DFT results

[r2SCAN+D3(BJ)] RbLuO2 (rubidium lutetium oxide) [P6_3/mmc]: electron effective mass m* = 0.57 m_e
[SG4] Pb2SnSTe2 [P-3m1] (remark: doubtful: the gap is so narrow that the bands may be inverted): electron effective mass m* = 0.12 m_e
[PBEsol] BaSrNiF6 [P3m1] (remark: doubtful): electron effective mass m* = 4.54 m_e
[PBEsol] Ca3MgMo4O16 (calcium magnesium molybdenum oxide) [C2] (remark: doubtful): electron effective mass m* = 8.19 m_e
[SG4] ordered In0.3Ga0.5Al0.2P0.6As0.4 [C2]: electron effective mass m* = 0.09 m_e
[SCAN+rVV10] LaAuO (lanthanum gold oxide) [R-3m]: electron effective mass m* = 0.60 m_e
[rVV10] MnCr2O8 (manganese chromium oxide) [P-3]: electron effective mass m* = 1.57 m_e
[r2SCAN] ordered Hg0.4Zn0.6Se0.8Te0.2 [Imm2] (remark: doubtful: the gap is so narrow that the bands may be inverted): electron effective mass m* = 0.04 m_e
[HISS] ordered HfS1.4Se0.6 [Cm], 2D slab, number of layers: 1 (remark: doubtful): electron effective mass m* = 0.41 m_e
[SCAN+rVV10] IrPTe [Pca21]: electron effective mass m* = 0.60 m_e
[LDA] CsRb4Br5 [Immm]: electron effective mass m* = 0.35 m_e
[PBEsol] TiSiO4 [Pmmm] (remark: doubtful): electron effective mass m* = 1.07 m_e